beta-silicon nitride (space group P6₃/m, hexagonal), neutral Si vacancy, N-rich limit, 28-atom supercell by PBE+D3(BJ) (remark: doubtful: it includes the strain energy of another functional's geometry) -> formation energy 8.5 eV
rhombohedral gallium aluminum arsenide GaAlAs₂ (space group R3m, rhombohedral), neutral antisite As on the Ga sublattice (site 2 of 2), pure-element reservoirs, 32-atom supercell by r2SCAN -> formation energy 2.4 eV
chalcopyrite copper aluminium diselenide (space group I4̄2d, tetragonal), neutral antisite Al on the Cu sublattice, pure-element reservoirs, 32-atom supercell by PBE -> formation energy 2.2 eV
filled skutterudite LaFe₄Sb₁₂, neutral Fe vacancy, pure-element reservoirs, 34-atom supercell by PBE -> formation energy 1.2 eV
monoclinic Ti-Nb-Al compound TiNbAl₆ (space group C2/m, monoclinic), neutral antisite Ti on the Al sublattice (next to 8 Al, 3 Nb and 1 Ti), pure-element reservoirs, 24-atom supercell by PBE (remark: doubtful: it includes the strain energy of another functional's geometry) -> formation energy 1.0 eV
monoclinic indium aluminum arsenide In₄AlAs₅ (space group Cm, monoclinic), neutral As vacancy (site 1 of 5), pure-element reservoirs, 30-atom supercell by r2SCAN (remark: doubtful) -> formation energy 3.1 eV
orthorhombic Y₂PF₃ (space group Cmmm, orthorhombic), neutral P vacancy, pure-element reservoirs, 24-atom supercell by SevenNet-0 (machine-learned potential) -> formation energy 3.4 eV
orthorhombic Fe-Pt-Ni compound Fe₂PtNi (space group Cmmm, orthorhombic), neutral Fe vacancy, pure-element reservoirs, 32-atom supercell by r2SCAN -> formation energy 1.7 eV
GaAlP2 (space group P-4m2), neutral P vacancy, 32-atom cell, from the pure elements by PBEsol (remark: doubtful: it includes the strain energy of another functional's geometry) -> formation energy 3.9 eV
Ga6Te3SeS2, neutral Ga vacancy (next to 1 Ga and 3 Te) in a sheet, 36-atom cell, from the pure elements by PBEsol (remark: doubtful) -> formation energy 1.4 eV
monoclinic gallium aluminum nitride GaAl₂N₃ (space group Cm, monoclinic), neutral N vacancy (site 3 of 6), pure-element reservoirs, 36-atom supercell by PBEsol -> formation energy 5.4 eV
orthorhombic SiGe₇ (space group Amm2, orthorhombic), neutral antisite Si on the Ge sublattice (site 2 of 5), Si-rich limit, 32-atom supercell by PBE -> formation energy 0.1 eV